First-principles data

Q: What does WC give for linzhiite (FeSi₂)?
A: The average DOS within approximately ±0.4 eV of the Fermi level is 0.416 states/eV per atom.

Task: estimate the r2SCAN result for AlCu₆Ti (#25).
Answer: average DOS within approximately ±0.4 eV of the Fermi level 0.430 states/eV per atom and enthalpy of mixing ΔH_mix from the Pmmn end members TiCu₃ and AlCu₃ 28.69 meV per atom